DFT results

Crystal	Space group	Theory	Density of states within about 0.2 eV of the Fermi energy [states/eV per atom]
TiVMoGa4	I-4m2, No. 119	HSE06	0.444